Crystal; Theory; Remark; Result
PtSi/Ge(111) interface; r2SCAN with HSE06 band edges; -; "electron barrier 0.42 eV; hole barrier 0.23 eV"
Ba(110) on Y-ended YB2(11−21) (aluminium diboride structure); r2SCAN+rVV10; -; "work of separation 1.20 J/m²; work of adhesion (at most twice the metal's surface energy) 0.80 J/m²; contact angle 0 degrees; spacing 2.35 Å"
crystalline Au3Ta in contact with a-HfO2; r2SCAN with HSE06 band edges; "a learned potential made the glass; doubtful"; hole barrier 3.585 eV
CdSe0.8125Te0.1875/GaAs0.1875Sb0.8125 on GaSb(110); HSE06 + spin-orbit coupling; this method failed a lab check: barrier for electrons; electron barrier from the first layer into the second 0.244 eV
NaMgAs(101)/RbLaSe2(10-11) interface; r2SCAN+rVV10; -; "work of separation 0.68 J/m²; shortest distance across 2.53 Å; interface dipole 0.12 eV"
ZrN(100)/InGaO3(10-12); r2SCAN+rVV10 with HSE06 band edges; this method failed a lab check: a barrier's change between two metals on one substrate; "electron barrier -0.68 eV; hole barrier 3.98 eV"
F-43m AlAs(110) on Pna21 CdP2(100); r2SCAN+rVV10 with HSE06 band edges; -; "valence offset (film less substrate) -0.26 eV; conduction offset (film less substrate) -0.40 eV"
ferroelectric orthorhombic HfO2(110)/RuAl(110) interface; r2SCAN+rVV10; this method missed its lab check; electronic permittivity of the film along the normal 4.78